First-principles data

Formula	Case	Method	Remark	PDOS of cation plane 7 at the Fermi level [per eV per cation]	PDOS of cation plane 8 at the Fermi level [per eV per cation]
(001)-oriented polar orthorhombic Hf0.5Zr0.5O2 (space group Pca2_1) between short-circuited tantalum-terminated TaN(111) electrodes	8 cation planes thick, ordered alloy, rock-salt TaN strained to fit the film, abrupt single-domain model, polarization counted from cubic fluorite, with 1/2 H added for each outermost cation at its top interface, polarized toward the top interface, planes counted from the interface that the polarization points away from	r2SCAN+rVV10	not checked against measurements; an electrode reconstructed	0.057	0.20